AgF6GaMg (No. 163) was studied in r²SCAN, where its average self-force constant of Ag equals 52 N/m, its average self-force constant of Mg equals 198 N/m, its average self-force constant of Ga equals 377 N/m and its average self-force constant of F equals 130 N/m.

Within r2SCAN+rVV10, Ag2MnAlTe4 (I-4) is found to have an average self-force constant of Ag of 59 N/m, an average self-force constant of Mn of 101 N/m, an average self-force constant of Al of 124 N/m and an average self-force constant of Te of 107 N/m.

Within r2SCAN+rVV10, Bi4SnTe7 (No. 164) is found to have an average self-force constant of Bi of 70 N/m, an average self-force constant of Sn of 47 N/m and an average self-force constant of Te of 67 N/m.

GeNaS7Sm3 (No. 173) was studied in r²SCAN, where its average self-force constant of Na equals 79 N/m, its average self-force constant of Sm equals 112 N/m, its average self-force constant of Ge equals 267 N/m and its average self-force constant of S equals 121 N/m.

Cu2Ge2Y (No. 139) was studied in r²SCAN, where its average self-force constant of Y equals 95 N/m, its average self-force constant of Cu equals 92 N/m and its average self-force constant of Ge equals 160 N/m.

CdI2-type VI2 (P-3m1) was studied in r2SCAN+U+rVV10, where its average self-force constant of V equals 104 N/m and its average self-force constant of I equals 73 N/m.

Within r2SCAN+U, MgMn2O8V2 (No. 38) is found to have an average self-force constant of Mg of 168 N/m, an average self-force constant of Mn of 128 N/m, an average self-force constant of V of 778 N/m and an average self-force constant of O of 232 N/m.

Within r²SCAN, ditantalum silicide (No. 140) is found to have an average self-force constant of Ta of 226 N/m and an average self-force constant of Si of 255 N/m.